{"formula": "gaseous AlMe2(StBu)⁻", "case": "doublet, anion of: (tert-butanethiolato)dimethylaluminium", "xc": "ωB97X-D3(BJ)", "Hirshfeld charge of the aluminum atom [e]": 0.11, "Hirshfeld partial charge on each Me ligand [e]": -0.34, "Hirshfeld charge on the tert-butanethiolato ligand [e]": -0.44, "Hirshfeld ρ_s(Al)": 0.69, "Hirshfeld spin population ρ_spin of each coordinated methyl group": 0.07, "Hirshfeld spin population on the tert-butanethiolato ligand": 0.15}
{"formula": "gaseous AlH2(NEtMe2)", "case": "name: (ethyldimethylamine)dihydridoaluminium", "xc": "ωB97X-D3(BJ)", "Hirshfeld charge of the aluminum atom [e]": 0.09, "Hirshfeld charge per terminal H on the central Al atom [e]": -0.19, "Hirshfeld charge on the ethyldimethylamine ligand [e]": 0.30, "Hirshfeld ρ_s(Al)": 0.77, "Hirshfeld ρ_s per terminal H at the central Al": 0.06, "Hirshfeld spin population on the ethyldimethylamine ligand": 0.13}
{"formula": "gaseous AlMe2(OMe)⁺", "case": "doublet, cation of: methoxodimethylaluminium", "xc": "ωB97X-D3(BJ)", "Hirshfeld charge of the aluminum atom [e]": 0.77, "lowest net Hirshfeld charge of an individual CH₃ ligand [e]": 0.04, "max. Hirshfeld charge on one Me ligand [e]": 0.29, "Hirshfeld partial charge on the methoxido ligand [e]": -0.11, "Hirshfeld ρ_s(Al)": 0.10, "minimum Hirshfeld spin population on a single methyl ligand": 0.17}
{"formula": "gaseous AlBr2I", "case": "name: dibromoiodoaluminium", "xc": "ωB97X-D3(BJ)", "Hirshfeld charge of the aluminum atom [e]": 0.42, "Hirshfeld charge per Br atom [e]": -0.15, "Hirshfeld charge of the iodine atom [e]": -0.11}
{"formula": "gaseous AlCl(NH3)⁺", "case": "doublet, cation of: amminechloroaluminium", "xc": "ωB97X-D3(BJ)", "Hirshfeld charge of the aluminum atom [e]": 0.66, "Hirshfeld charge of the chlorine atom [e]": -0.11, "Hirshfeld fragment charge of the coordinated ammonia molecule [e]": 0.45, "Hirshfeld ρ_s(Al)": 0.82, "Hirshfeld ρ_s(Cl)": 0.09, "net Hirshfeld spin of the NH3 fragment": 0.09}
{"formula": "gaseous AlH3(OMe2)", "case": "name: (dimethyl ether)trihydridoaluminium", "xc": "ωB97X-D3(BJ)", "Hirshfeld charge of the aluminum atom [e]": 0.28, "Hirshfeld charge per terminal H on the central Al atom [e]": -0.19, "Hirshfeld charge on the dimethyl ether ligand [e]": 0.31}
{"formula": "gaseous AlCl2", "case": "name: aluminium dichloride", "xc": "ωB97X-D3(BJ)", "Hirshfeld charge of the aluminum atom [e]": 0.41, "Hirshfeld charge per Cl atom [e]": -0.21, "Hirshfeld ρ_s(Al)": 0.80, "Hirshfeld spin density on each chlorine atom": 0.10}
{"formula": "gaseous AlHBr2", "case": "name: dibromohydridoaluminium", "xc": "ωB97X-D3(BJ)", "Hirshfeld charge of the aluminum atom [e]": 0.47, "Hirshfeld charge of the hydrogen atom [e]": -0.13, "Hirshfeld charge per Br atom [e]": -0.17}